Computed values

The Ir 4f core level of 9M-barium iridate (reference: iridium, in space group 225) was studied in r2SCAN meta-GGA, where its binding energy from the Fermi level equals 61.63 eV, its binding energy shift equals 0.83 eV, its initial state part of the shift equals 0.70 eV and its screening part of the shift equals 0.13 eV.

The Sn 3d core level of hafnium tin carbide MAX phase (reference: white tin, in space group 141) was studied in r2SCAN meta-GGA, where its binding energy from the Fermi level equals 485.08 eV, its binding energy shift equals 0.18 eV, its initial state part of the shift equals 0.06 eV and its screening part of the shift equals 0.12 eV.

The Cu 2p core level of gamma-Cu3Sn (Fm-3m) (reference: copper, in space group 225) was studied in r2SCAN meta-GGA, where its binding energy from the Fermi level equals 933.40 eV, its binding energy shift equals 0.70 eV, its initial state part of the shift equals 0.45 eV and its screening part of the shift equals 0.24 eV.

Within r2SCAN meta-GGA, the O 1s core level of Ti3O (No. 163) (reference: IrO2, in space group 136) is found to have a binding energy from the Fermi level of 531.88 eV, a binding energy shift of 1.88 eV, an initial state part of the shift of 1.28 eV and a screening part of the shift of 0.59 eV.

Within r2SCAN meta-GGA, the C 1s core level of Y4C5 (Pbam) (reference: graphite, in space group 194) is found to have a binding energy from the Fermi level of 282.29 eV, a binding energy shift of -2.11 eV, an initial state part of the shift of -0.82 eV and a screening part of the shift of -1.29 eV.

The Ti 2p core level of Ti7SiN8 (No. 225) (reference: titanium, in space group 194) was studied in r2SCAN meta-GGA, where its binding energy from the Fermi level equals 454.54 eV, its binding energy shift equals 0.74 eV, its initial state part of the shift equals 0.88 eV and its screening part of the shift equals -0.14 eV.

The Ni 2p core level of NiPtSi2 (P21/m) (reference: NiAl, in space group 221) was studied in r2SCAN meta-GGA, where its binding energy from the Fermi level equals 853.36 eV, its binding energy shift equals 0.56 eV, its initial state part of the shift equals 0.65 eV and its screening part of the shift equals -0.09 eV.

Within HSE06 hybrid DFT, the C 1s core level of Ta3Al2C (No. 213) is found to have a binding energy from the Fermi level of 282.29 eV.

The V 2p3/2 core level of Sr4Nb3VO12 (No. 229) was studied in r²SCAN+U, where its binding energy from the Fermi level equals 514.99 eV.

Within HSE06 hybrid DFT, the B 1s core level of yttrium dodecaboride (YB12) (No. 225) is found to have a binding energy from the Fermi level of 187.15 eV.

The Ge 3d core level of HfMoGe (No. 62) (reference: germanium, in space group 227) was studied in r2SCAN meta-GGA, where its binding energy from the Fermi level equals 28.60 eV, its binding energy shift equals -0.76 eV, its initial state part of the shift equals -0.53 eV and its screening part of the shift equals -0.23 eV.

Within r2SCAN meta-GGA, the Sn 3d core level of Ni3Sn4 (C2/m) (reference: white tin, in space group 141) is found to have a binding energy from the Fermi level of 484.90 eV, a binding energy shift of 0.00 eV, an initial state part of the shift of -0.14 eV and a screening part of the shift of 0.14 eV.

The Ti 2p core level of L12 TiPt3 (reference: titanium, in space group 194) was studied in r2SCAN meta-GGA, where its binding energy from the Fermi level equals 455.31 eV, its binding energy shift equals 1.51 eV, its initial state part of the shift equals 1.77 eV and its screening part of the shift equals -0.25 eV.

Within r2SCAN meta-GGA, the Cu 2p core level of tricopper silicide (Cu3Si) (No. 139) (reference: copper, in space group 225) is found to have a binding energy from the Fermi level of 933.57 eV, a binding energy shift of 0.87 eV, an initial state part of the shift of 0.86 eV and a screening part of the shift of 0.01 eV.

Within r2SCAN meta-GGA, the Mn 2p core level of L10 MnIr (P4/mmm) (reference: ferromagnetic MnP, in space group 62) is found to have a binding energy from the Fermi level of 639.15 eV, a binding energy shift of 0.45 eV, an initial state part of the shift of -0.10 eV and a screening part of the shift of 0.55 eV.

The Co 2p core level of full-Heusler Co2MnGe (reference: CoTe2, in space group 164) was studied in r2SCAN meta-GGA, where its binding energy from the Fermi level equals 778.15 eV, its binding energy shift equals 0.09 eV, its initial state part of the shift equals 0.13 eV and its screening part of the shift equals -0.05 eV.

The Al 2p3/2 core level of AlTiN2 (No. 123) was studied in HSE06 hybrid DFT, where its binding energy from the Fermi level equals 75.49 eV.

Within HSE06 hybrid DFT, the Nb 3d5/2 core level of Nb3Al2C (P4132) is found to have a binding energy from the Fermi level of 202.01 eV.

The Cu 2p core level of Pd8Cu2Ag (No. 12) (reference: copper, in space group 225) was studied in r2SCAN meta-GGA, where its binding energy from the Fermi level equals 931.66 eV, its binding energy shift equals -1.04 eV, its initial state part of the shift equals -1.10 eV and its screening part of the shift equals 0.06 eV.

Within HSE06 hybrid DFT, the C 1s core level of Ti2AlC (No. 160) is found to have a binding energy from the Fermi level of 281.48 eV.

The Ag 3d core level of B2 ScAg (reference: silver, in space group 225) was studied in r2SCAN meta-GGA, where its binding energy from the Fermi level equals 368.71 eV, its binding energy shift equals 0.41 eV, its initial state part of the shift equals 0.73 eV and its screening part of the shift equals -0.32 eV.

The N 1s core level of Ti4CN3 (No. 221) (reference: TiN, in space group 225) was studied in r2SCAN meta-GGA, where its binding energy from the Fermi level equals 397.04 eV, its binding energy shift equals -0.13 eV, its initial state part of the shift equals -0.10 eV and its screening part of the shift equals -0.03 eV.

Within r2SCAN meta-GGA, the W 4f core level of orthorhombic tungsten ditelluride (reference: tungsten, in space group 229) is found to have a binding energy from the Fermi level of 31.39 eV, a binding energy shift of -0.01 eV, an initial state part of the shift of 0.13 eV and a screening part of the shift of -0.15 eV.

Within r2SCAN meta-GGA, the S 2p core level of Nb3S4 (P63/m) (reference: 2H-TaS2, in space group 194) is found to have a binding energy from the Fermi level of 161.86 eV, a binding energy shift of 1.05 eV, an initial state part of the shift of 0.99 eV and a screening part of the shift of 0.06 eV.